TlMnInCl4 (P21/m, no. 11) | r2SCAN+U+rVV10 | splitting between the top valence band and the next same-spin band: 0.00 eV
K2Na4Fe2O5 (P42/mnm, no. 136) | r2SCAN+U | splitting between the top valence band and the next same-spin band: 0.00 eV